{"compound": "the gas-phase dissociative ionization e⁻ + SiMeF3 → SiMeF2 + F⁺ + 2 e⁻", "method": "ωB97M-V//ωB97X-D3(BJ)", "remark": "not checked against measurements", "thermochemical threshold energy at 0 K [eV]": 24.50}
{"compound": "bare Ru(0001)", "system": "C atom (bonded to 3 H and Si; one of 6 alike) of intact adsorbed SiMe3(NHSiMe3), coverage 0.99 per nm²", "method": "r2SCAN ΔSCF on r2SCAN+rVV10 geometries", "remark": "not checked against measurements; at best metastable, as a reacted form is lower", "initial-state part of the C 1s shift (relative to C bonded to 3 H and Si in gaseous SiMe3(NHSiMe3), after adding the adsorbate-free surface's work function) [eV]": 1.23}
{"compound": "hydroxylated monoclinic ZrO2(-111), with 4.5 bridging OH per nm², carrying the product of O-H* + RuCp2 → O-Ru(C5H5)* + CpH", "system": "reaction Ru(C5H5)* + H2 → RuH(C5H5)* + H* (with that H on an atom that held the fragment), 1.33 nm² cell, gas at 10 Pa", "method": "transition-state theory on rev-vdW-DF2//r2SCAN+rVV10", "remark": "not checked against measurements; a lower path may exist; the precursor's own reaction is doubtful", "Arrhenius activation energy of the reaction from the adsorbed state (250 °C) [eV]": 0.84, "log10 of the rate constant of the reaction from the adsorbed state in s⁻¹ (250 °C)": 3.2, "log10 of the reverse rate constant in s⁻¹ (250 °C)": 1.9, "log10 of the forward rate per site in s⁻¹, ignoring the reverse reaction (250 °C)": -5.7}
{"compound": "amorphous multicomponent oxide with In, Ga and Zn cations in a mole ratio of 3:2:1", "system": "In atom (with a share of the trapped electrons; neighbours O at 2.16, 2.18, 2.20, 2.22 and 2.33 Å; nearest metal Zn at 3.13 Å; 1.8 Å from the defect) at an O vacancy (charge 0; the missing O was bonded to 2 In and 1 Ga; nearest metals In at 1.7 Å, In at 1.8 Å, Ga at 2.4 Å, In at 3.0 Å and Ga at 3.4 Å)", "method": "LAK ΔSCF on r2SCAN geometries", "remark": "not checked against measurements; a learned potential made the glass", "core-level In 3d binding-energy shift (relative to its element's mean in the defect-free film) [eV]": -0.33}
{"compound": "dissociation of adsorbed CHNH2 into adsorbed CNH2 and H on Mo(321)", "method": "harmonic transition-state theory on rev-vdW-DF2", "remark": "this method missed its lab check on barriers", "log10 of the forward rate constant in s⁻¹ (200 °C)": 10.4, "log10 of the forward rate constant in s⁻¹ (300 °C)": 10.9, "log10 of the forward rate constant in s⁻¹ (400 °C)": 11.2, "log10 of the backward rate constant in s⁻¹ (300 °C, per site at unit coverages)": 3.2}
{"compound": "gaseous In(O)Me", "system": "name: methyloxoindium", "method": "B2GP-PLYP-D3(BJ)//ωB97X-D3(BJ)", "remark": "not checked against measurements; spin-contaminated", "anion vertical detachment energy [eV]": 1.99}
{"compound": "oxidation of the In–P bond in the InP cluster model In(OH)2(H2O)-PH2 by Cl2 in aqueous solution", "system": "3 additional explicit water molecules, 1 M etchant, stepwise oxidation", "method": "ωB97M-V/SMD//B3LYP-D4", "remark": "this method missed its lab check; includes the metal's uptake of water; the metal may hold too few waters", "electronic energy of the reactant complex relative to the separated reactants [kJ/mol]": -64.0, "electronic energy of the first transition state relative to the separated reactants (P-Cl forms and Cl-Cl breaks) [kJ/mol]": -64.8, "electronic energy of the intermediate relative to the separated reactants (with the bond whole and no new group other than water on the metal after the oxidant has split) [kJ/mol]": -318.9, "electronic energy of the second transition state relative to the separated reactants (In-P breaks) [kJ/mol]": -314.9, "electronic energy of the product complex relative to the separated reactants [kJ/mol]": -437.2}
{"compound": "surface reaction Al(C2H5)(ads) + H(ads) → Al(ads) + C2H6(ads) on Al-terminated RuAl(100)", "method": "harmonic transition-state theory on RPBE//rev-vdW-DF2", "log10 of the backward rate constant in s⁻¹ (300 °C, per site at unit coverages)": -3.1}
{"compound": "gaseous boron trifluoride (BF3)", "system": "F atom (bonded to B; one of 3 alike), isolated molecular species", "method": "RPBE ΔSCF on r2SCAN+rVV10 geometries", "core-level F 1s binding energy (from the vacuum level, calibrated to one measured line) [eV]": 694.62, "core-level F 1s binding-energy shift (relative to F bonded to H in gaseous HF) [eV]": 0.31}
{"compound": "zinc-blende GaAs", "space_group": "F-43m", "system": "B on Ga's site, charge 0, atom: As with 1 B at 2.17 Å and 3 Ga at 2.49 Å, 2.2 Å from the defect", "method": "r²SCAN", "Bader charge of As (ground state) [e]": -0.54, "change in the Bader charge of As (from the perfect crystal) [e]": 0.13}
{"compound": "gaseous Ni(CO)2(CNMe)", "system": "name: dicarbonyl(methyl isocyanide)nickel", "method": "ωB97M-V//ωB97X-D3(BJ)", "C 2p share of the extra electron's orbital in the relaxed anion [%]": 66, "O 2p share of the extra electron's orbital in the relaxed anion [%]": 10, "N 2p share of the extra electron's orbital in the relaxed anion [%]": 8, "share of the extra electron's orbital in the relaxed anion that lies outside the free atoms' occupied shells [%]": 10, "root-mean-square radius of the extra electron's orbital in the relaxed anion [Å]": 2.4}
{"compound": "Co impurity at the fcc Cu Σ9 (114)[1-10] symmetric tilt GB", "system": "dopant on Cu site, 3.69 dopant atoms/nm²", "method": "GGA-PBEsol", "remark": "a lower structure may exist; the solute's site lies off the boundary plane", "magnetic moment of the Co solute [μB]": 1.56}
{"compound": "the gas-phase dissociative electron attachment e⁻ + ZrF2(OH)2 → ZrF(OH)2 + F⁻", "method": "ωB97M-V//ωB97X-D3(BJ)", "remark": "not checked against measurements", "thermochemical threshold energy at 0 K [eV]": 3.37}
{"compound": "layered h-Al0.75Sc0.25N (constrained flat) with 6.25 cat.% Be and charge-compensating nitrogen vacancies (2.08% of N sites)", "system": "stress-free, Al33Sc12Be3N47 SQS supercell, one configuration", "method": "HSE06 on r2SCAN+rVV10 geometries", "remark": "not checked against measurements", "energy relative to the wurtzite phase [meV per formula unit]": 119.8}
{"compound": "single Si vacancy in the near-interface region of SiO2 on (110)-oriented Si", "system": "2.9 Å into the Si from interface 1, at a site bonded to 4 Si", "method": "r²SCAN", "remark": "one site in one model; one charge is only metastable; a nearby site is lower; a lower state of another sort isn't counted; the same calculation in HSE06 missed its lab check", "transition level above valence band of Si (+1/0) [eV]": -0.16, "transition level above valence band of Si (-1/-2) [eV]": 0.80}
{"compound": "vacancy-compensated Ga-doped Pca2₁ Hf0.5Zr0.5O2, Ga on 6.25% of cation sites and vacancies on 1.56% of O sites", "system": "fully relaxed at zero stress, one Hf15Zr15Ga2O63 special quasirandom structure, uniform switching path that exchanges the polar and spacer layers", "method": "r2SCAN+rVV10", "remark": "this method missed its lab check; real films switch at far lower fields", "intrinsic coercive field from the path's steepest slope (forward) [MV/cm]": 8.9, "intrinsic coercive field from the path's steepest slope (backward) [MV/cm]": 6.6}